Computed values

compound & method & remark & minimum energy thermochemically required for the reaction at 0 K [eV] \\
\hline
the gas-phase dissociative electron attachment e⁻ + BMe(NEtMe) → BMe + NEtMe⁻ & ωB97M-V//ωB97X-D3(BJ) & not checked against measurements & 3.42 \\